DFT results

- TiRuCoGe(110) (#216), 6.3 Å thick film: HSE06 (remark: doubtful) electron work function 4.1 eV
- CsRbNa2Cd2O4 (C2): SevenNet-0 (machine-learned potential) (remark: doubtful: the cell is unstable against strain in DFT) B0 42 GPa
- Ti5Mo5Ge3Si3 (#8), Mn on the Ti site (next to 2 Ge, 2 Mo, 3 Si and 4 Ti), 1 out of 10: r2SCAN substitution energy E_sub 1.3 eV
- CaSn2O5 (Cmcm), neutral O vacancy (4-fold site), 48-atom cell: HLE17 theoretical largest spacing between adjacent energy levels near the Fermi level 1.131 eV, theoretical occupied-unoccupied gap 0.722 eV
- ZrNiCu4 (#216): HISS DOS within ~0.4 eV of EF 0.307 states/eV per atom
- Pd7Cu4In(001) (#2), 13.2 Å thick film: PBEsol DOS within ~0.2 eV of EF 0.502 states/eV per atom
- Sc4TiSb5, (001) film, ~14 Å thick ({100} of the parent cubic lattice), outermost Sc replaced by La: HSE06 DOS within ~0.2 eV of EF 0.338 states/eV per atom
- Ta8Pd (I4/mmm), (100) surface, 19.3 Å film: HISS electron work function 3.8 eV
- LiSr2Fe2N3 (#15): vdW-DF DOS within ~0.4 eV of EF 0.371 states/eV per atom, maximum site-projected spin moment 1.875 Bohr magnetons
- WIr3(001) (#59), 9.6 Å thick film: PBEsol DOS within ~0.2 eV of EF 1.022 states/eV per atom
- Al3BN2P2 (#156), neutral interstitial O, 32-atom simulation cell: r2SCAN-L DOS within ~0.4 eV of EF 0.080 states/eV per atom
- LaYSbBi (R3m): SevenNet-l3i5 (machine-learned potential) Hill-averaged shear modulus GH 23.43 GPa, Young's modulus E in the Hill approximation 61.12 GPa, elastic modulus C11 83.26 GPa, elastic modulus C12 29.83 GPa, elastic modulus C13 43.44 GPa, elastic modulus C33 68.08 GPa